Simulation summary

HgMoO₄ (mercury(II) molybdate) [I4₁/a] was studied in r2SCAN, where its bulk modulus B0 equals 100 GPa.
CsLiZnO₂ [C2/c] was studied in r2SCAN, where its bulk modulus B0 equals 59 GPa.
Mn₂Al₅ [P6₃/mmc] was studied in r2SCAN, where its bulk modulus B0 equals 103 GPa.
Li4Pt3Si [R32] was studied in r2SCAN, where its bulk modulus B0 equals 96 GPa.